Within DFT-r2SCAN, TaNb5InSn in Pmm2 is found to have a computed energy gap of 0.00 eV.